GeSiCSn (Pmn21) (-1% uniaxial strain along [001]) was studied in GGA-PBEsol, where its V/N equals 18.1 Å³/atom.